DFT results

* gaseous ZrBr, name: zirconium monobromide: ωB97M-V//ωB97X-D3(BJ) (remark: a ground state's spin is unsure) spin multiplicity of the ground state 4
* gaseous NiHF⁻, anion of: fluorohydridonickel: ωB97M-V//ωB97X-D3(BJ) spin multiplicity of the ground state 2
* gaseous Mg(iPr-amd)⁺, cation of: (N,N'-diisopropylacetamidinato)magnesium: ωB97M-V//ωB97X-D3(BJ) spin multiplicity of the ground state 1
* gaseous FeCpH(CO)2⁺, cation of: dicarbonyl(cyclopentadienyl)hydridoiron: ωB97M-V//ωB97X-D3(BJ) spin multiplicity of the ground state 2
* gaseous RuI4⁺, cation of: ruthenium tetraiodide: ωB97M-V//ωB97X-D3(BJ) spin multiplicity of the ground state 2
* gaseous B(NMe2)2: ωB97M-V//PBE0-D3(BJ) ground-state spin multiplicity 2
* gaseous VCl3(SH)⁻, anion of: trichloro(sulfanyl)vanadium: ωB97M-V//ωB97X-D3(BJ) spin multiplicity of the ground state 3
* gaseous Mo(EtCp)H2⁻, anion of: (ethylcyclopentadienyl)dihydridomolybdenum: ωB97M-V//ωB97X-D3(BJ) (remark: a ground state's spin is unsure) spin multiplicity of the ground state 5
* gaseous HfI(NMe2)2⁻, anion of: bis(dimethylamido)iodohafnium: ωB97M-V//ωB97X-D3(BJ) spin multiplicity of the ground state 1
* gaseous Ir(allyl)⁻, anion of: (allyl)iridium: ωB97M-V//ωB97X-D3(BJ) spin multiplicity of the ground state 2
* gaseous AlMe(CF3)⁻, anion of: methyl(trifluoromethyl)aluminium: ωB97M-V//ωB97X-D3(BJ) spin multiplicity of the ground state 1
* gaseous Mo(CO)⁻, anion of: carbonylmolybdenum: ωB97M-V//ωB97X-D3(BJ) (remark: a ground state's spin is unsure; spin-contaminated) spin multiplicity of the ground state 4
* gaseous Fe(OH)2, name: dihydroxoiron: ωB97M-V//ωB97X-D3(BJ) spin multiplicity of the ground state 5
* gaseous Sc(NH2)2⁻, anion of: diamidoscandium: ωB97M-V//ωB97X-D3(BJ) spin multiplicity of the ground state 1
* gaseous TaCl3, name: tantalum trichloride: ωB97M-V//ωB97X-D3(BJ) (remark: a ground state's spin is unsure; spin-contaminated) spin multiplicity of the ground state 1
* gaseous S(OH): ωB97M-V//PBE0-D3(BJ) ground-state spin multiplicity 2
* gaseous Rh(NH2)(OAc)2⁺, cation of: bis(acetato)(amido)rhodium: ωB97M-V//ωB97X-D3(BJ) spin multiplicity of the ground state 2
* gaseous IrO2F2, name: difluorodioxoiridium: ωB97M-V//ωB97X-D3(BJ) spin multiplicity of the ground state 2
* gaseous RuF2Cl⁻, anion of: chlorodifluororuthenium: ωB97M-V//ωB97X-D3(BJ) spin multiplicity of the ground state 5
* gaseous GeMe(NMe2), name: (dimethylamido)(methyl)germanium: ωB97M-V//ωB97X-D3(BJ) spin multiplicity of the ground state 1
* gaseous PdH2, name: palladium dihydride: ωB97M-V//ωB97X-D3(BJ) (remark: a species has a lower, rearranged form) spin multiplicity of the ground state 3
* gaseous Ni(acac)2, acac: acetylacetonate: ωB97M-V//PBE0-D3(BJ) (remark: spin-contaminated; a ground state's spin is unsure) ground-state spin multiplicity 1
* gaseous ZrCl2⁺, cation of: zirconium dichloride: ωB97M-V//ωB97X-D3(BJ) spin multiplicity of the ground state 2
* gaseous SeO(OH)⁺, cation of: hydroxooxoselenium: ωB97M-V//ωB97X-D3(BJ) spin multiplicity of the ground state 1
* gaseous HfEt⁻, anion of: ethylhafnium: ωB97M-V//ωB97X-D3(BJ) (remark: more diffuse functions might bind the anion more; the ion is at best metastable) spin multiplicity of the ground state 3
* gaseous RuH(PF3)⁺, cation of: hydrido(trifluorophosphine)ruthenium: ωB97M-V//ωB97X-D3(BJ) spin multiplicity of the ground state 3
* gaseous IrHF2: ωB97M-V//PBE0-D3(BJ) ground-state spin multiplicity 3
* gaseous ReCp(CO)2(NH3): ωB97M-V//PBE0-D3(BJ) ground-state spin multiplicity 1
* gaseous MnH2⁻, anion of: manganese dihydride: ωB97M-V//ωB97X-D3(BJ) spin multiplicity of the ground state 5
* gaseous Hf(OH)⁺, cation of: hydroxohafnium: ωB97M-V//ωB97X-D3(BJ) (remark: spin-contaminated) spin multiplicity of the ground state 1
* gaseous NiH(OH)Cl2: ωB97M-V//ωB97X-D3(BJ) (remark: spin-contaminated; a species has a lower, rearranged form) ground-state spin multiplicity 1
* gaseous RuCl2(CO)3⁺, cation of: tricarbonyldichlororuthenium: ωB97M-V//ωB97X-D3(BJ) spin multiplicity of the ground state 2